crystal	symmetry	theory	remark	energy relative to the composition-weighted average of AgGaSe$_{2}$O$_{8}$ and AgGaS$_{2}$O$_{8}$ in their C2/m forms [meV/atom]
AgGaSeSO8	Cm	HSE06	doubtful: the cell and its end members may not have kept one structure	6.555